Calculated properties

## bare Si(100), with buckled dimers (p(2×2)) versus amorphous Si2N2O with 1.7 NH2, 3.4 OH and 3.4 NH per nm², initial uptake of SiH3Cl with no inhibitor, precursor pressure at the surface 10 Pa
transition-state theory on rev-vdW-DF2//r2SCAN+rVV10 (no better than guessing on published processes) results
remark: this method missed its lab check on sticking probabilities; first steps on ideal surfaces, not a film's selectivity; one patch of a glass that a learned potential made; the limits are for a further step that takes 1 s or no time; the slab has a lower form; this approach missed its lab check on selectivity
lower limit of log10 of the uptake rate on bare Si over that on Si2N2O (600 °C): 2.4
upper limit of log10 of the uptake rate on bare Si over that on Si2N2O (600 °C): 3.6